{"compound": "low quartz (O2Si)", "system": "aluminum–zirconium complex (Al_{Si}–Zr_{Si}), charge 0, spin 1/2, about C1 symmetry, nucleus: Si with 4 O at 1.60 to 1.62 Å, 4.78 Å from the atom with the most spin", "method": "DD-PBE0 on HSE06 geometries", "remark": "HSE06, which gave the structure, may spread the hole too far", "integrated spin magnetization in the atom's Voronoi volume [electrons]": 0.000}
{"compound": "a Si dangling bond (backed by three Si) near the interface of HfSiO4 on Si(001)", "system": "0.5 Å into the Si from interface 2, the lower (001) face of Si against HfSiO4, total charge 0, reaction: Si• + HF → Si-F + H", "method": "RPBE", "remark": "one path at one site in one model; the released atom ends up bonded, not free; not checked against measurements", "E_IS − E(DB⁰) − E(HF, gas) [eV]": 0.13, "apparent activation energy relative to the separated neutral dangling bond and gas-phase HF [eV]": 1.27, "FS energy referenced to the separated reactants, neutral dangling bond and gas-phase HF [eV]": -0.19}
{"compound": "amorphous oxide of In and Ga in the atomic ratio 1:5", "system": "O atom (bonded to 1 In and 3 Ga; to 1 In and 2 Ga without the defect; 3.80 Å from the defect) at an O vacancy (charge 0; the missing O was bonded to 4 Ga; nearest metals Ga at 1.5 Å, Ga at 2.0 Å, Ga at 2.3 Å, Ga at 2.4 Å and Ga at 3.3 Å)", "method": "HSE06 on r²SCAN geometries", "remark": "such values missed their lab check; a learned potential made the glass", "C_Q (e²qQ/h) of ¹⁷O [MHz]": 2.00}
{"compound": "HfO2", "space_group": "Pca21", "system": "Ti on Hf's site next to interstitial H, in its lowest form at each charge", "method": "r²SCAN", "remark": "not checked against measurements", "lowest eigenvalue of the elastic dipole tensor in charge state +1, with the Fermi level at the VBM (positive for lattice expansion) [eV]": -10.0, "second-largest principal value of the elastic dipole tensor P_ij at q = +1 with the Fermi level at the valence band edge (positive sign for expansion) [eV]": -1.9, "largest eigenvalue of the defect force-dipole tensor at charge +1, with the Fermi level at the valence band edge (positive when the defect expands the lattice) [eV]": -1.0}
{"compound": "reaction MoH2(EtCp)2* → MoH2(cyclo[C(CHCH3)CHCHCHCH])(EtCp)* + H* on Mo(110) precovered with 1.7 (EtCp) per nm²", "system": "in-plane cell area 1.75 nm²", "method": "RPBE//rev-vdW-DF2", "E_TS − E(gas-phase reactant) [eV]": 0.70, "transition-state destabilization relative to the clean surface, both energies referenced to the gas (positive = less stable) [eV]": 2.39}
{"compound": "ZrO2", "space_group": "P42/nmc", "system": "tetragonal structure, in tension along [100], other stresses relaxed", "method": "r²SCAN", "remark": "past the first instability in r2SCAN", "transverse strain perpendicular to the loading direction and to [010] at 32.5% tensile strain [%]": 8.4, "transverse strain perpendicular to the loading direction and to [010] at 35% tensile strain [%]": 8.5, "transverse strain perpendicular to the loading direction and to [010] at 37.5% tensile strain [%]": 8.7, "transverse strain perpendicular to the loading direction and to [010] at 40% tensile strain [%]": 8.7}
{"compound": "GaN", "system": "boron–beryllium complex (B_{Ga}–Be_{Ga}), charge 0, spin 1/2, about Cs symmetry, nucleus: N with 1 B at 1.60 Å and 2 Ga at 2.01 Å, with the most spin", "method": "PBEsol on HSE06 geometries", "isotropic part of the nitrogen-14 hyperfine tensor [MHz]": 21.4, "¹⁴N anisotropic hyperfine constant b (A∥ = a + 2b) [MHz]": 30.2, "e²Qq/h (¹⁴N) [MHz]": 2.72, "integrated spin magnetization in the atom's Voronoi volume [electrons]": 0.648}
{"compound": "amorphous Ga2O3", "system": "reaction Ga-O + NH3 → Ga-NH2 + H-O of one molecule with one Ga-O bond, at one 1.88 Å bond picked as typical, with the attacked Ga bonded to 4 O, and the leaving O to 3 Ga at angles of 123° and 136° to the bond, with the molecule beside it, before it reacts", "method": "r²SCAN+rVV10", "remark": "a learned potential made the glass; other bonds change too", "QTAIM charge of the attacked Ga center [e]": 1.92, "net Bader charge on the departing O [e]": -1.32, "Bader effective charge of the N atom originating from the molecule [e]": -1.39, "partial charge (Bader) on the transferred H [e]": 0.49}
{"compound": "substitutional zinc (Zn_Hf) near the interface in an amorphous HfO2-on-InGa3Zn2O8 stack, both layers amorphous", "system": "interface 2, depth 1.3 Å into a-HfO2, 6 oxygen neighbors", "method": "TASK", "remark": "one site in one model; a metastable level in HSE06; the same calculation in HSE06 missed its lab check", "trap energy E_T − E_V for the 0/-1 transition, with respect to the a-InGa3Zn2O8 valence band [eV]": 0.33}
{"compound": "Si3N4 on the polar planes of Al0.25Ga0.75N", "system": "N atom (bonded to 4 Si at 1.78 to 1.96 Å; 2.1 Å from the defect's centre; 4.1 Å into the amorphous Si3N4 from the interface at the N face (000-1) of Al0.25Ga0.75N) at an N vacancy (charge +3; 4.0 Å into the amorphous Si3N4 from the interface at the N face (000-1) of Al0.25Ga0.75N) in a stack", "method": "PBEsol ΔSCF on HSE06 geometries", "remark": "atoms' shifts narrowly missed their lab check; one small model of the interface; includes this model's interface dipole", "ΔE_B(N 1s) with respect to the mean E_B inside the Al0.25Ga0.75N without the defect [eV]": 2.39, "N 1s initial-state shift with respect to the average binding energy in the interior of the Al0.25Ga0.75N without the defect [eV]": 1.90, "screening contribution to the N 1s core-level shift, referenced to the average inside the Al0.25Ga0.75N without the defect [eV]": 0.49}
{"compound": "interfacial O in the Ru(0001)/β-Si3N4(0001) coincidence-lattice supercell", "system": "lowest-energy site, one solute atom per 1.58 nm², 25:3 surface unit cell match, twist angle 30°, Si3N4 strain 2.6% and 2.6%", "method": "r²SCAN", "remark": "an idealized interface, with no sites tried inside the Si3N4", "atomic magnetic moment of the O solute, Hirshfeld partitioning [Bohr magnetons]": 0.00}
{"compound": "Si", "system": "platinum–hydrogen complex (Pt_{Si}–H_{i}), ground-state configuration in each charge state", "method": "HSE", "thermodynamic transition level ε(+1/0) relative to the valence band maximum at a hydrostatic volumetric strain of -1.5% [eV]": 0.342, "thermodynamic transition level ε(+1/0) relative to the valence band maximum at a hydrostatic volumetric strain of +1.5% [eV]": 0.339, "thermodynamic transition level +1/0 above the valence band edge for -2% biaxial strain on (001), in the most stable defect orientation [eV]": 0.296, "thermodynamic transition level (+1/0) relative to the valence band maximum, uniaxial stress along [110] giving -1% strain, energetically preferred orientation [eV]": 0.244, "thermodynamic transition level (+1/0) relative to the valence band maximum, uniaxial stress along [110] giving +1% strain, energetically preferred orientation [eV]": 0.368}
{"compound": "amorphous mixed oxide of indium, gallium and zinc in the atomic proportions 1:1:2", "system": "Ga atom (bonded to 4 O; 3.22 Å from the defect) at an O vacancy holding one H (charge +1; as H on metal; the missing O was bonded to 1 In, 1 Ga and 2 Zn; nearest metals Ga at 1.8 Å, Zn at 2.2 Å, In at 2.5 Å, Zn at 2.9 Å and Ga at 3.2 Å)", "method": "HSE06 on r²SCAN geometries", "remark": "such values missed their lab check; a learned potential made the glass", "⁷¹Ga QCC (C_Q) [MHz]": 19.2}
{"compound": "shorted capacitor of wurtzite Al0.67Sc0.33N (0001) on Pt(111) and under Ti(0001)", "system": "8 cation planes thick, ordered alloy with zigzag chains of the rarer cation, fcc Pt and hcp Ti strained to fit the film, single domain, polarized toward the top interface, at the interface that the polarization points toward", "method": "r²SCAN+rVV10", "remark": "not checked against measurements; an electrode reconstructed; an interface reacted", "areal density of N(film)–Ti(electrode) contacts [per nm²]": 54.3, "shortest N(film)–Ti(electrode) distance [angstrom]": 1.99, "average N–Ti contact length (N in the film, Ti in the electrode) [angstrom]": 2.09, "areal density of Al(film)–Ti(electrode) contacts [per nm²]": 21.7, "shortest Al(film)–Ti(electrode) distance [angstrom]": 2.59, "average Al–Ti contact length (Al in the film, Ti in the electrode) [angstrom]": 2.92}
{"compound": "amorphous Ta2O5 with 4.7 OH per nm²", "system": "reaction O-Hf(NMe2)3* + H2O → O-Hf(NMe2)2(OH)* + HNMe2 (co-reactant's ligand exchange; following O-H* + Hf(NMe2)4 → O-Hf(NMe2)3* + HNMe2; the grafted Hf is bonded to one O and one OH of the surface), 1.27 nm² cell", "method": "HSE06-D3(BJ)//r²SCAN+rVV10", "remark": "not checked against measurements; one patch of a glass that a learned potential made; other bonds change too; the starting surface has a lower form", "reaction energy from separated reactants to separated products [eV]": -1.21, "reaction energy from separated reactants to adsorbed products, before desorption [eV]": -1.65, "desorption energy of the volatile product [eV]": 0.45}
{"compound": "O3 on zinc-blende ZnS(110) covered by one H2S per top-layer Zn, one third dissociated to SH + H", "system": "associative (non-dissociative) adsorption at 0.82 nm⁻²", "method": "ωB97M-V//r²SCAN+rVV10", "remark": "not checked against measurements; at best metastable, as a reacted form is lower in r2SCAN+rVV10", "binding energy to the surface (negative if bound) [eV]": -0.06}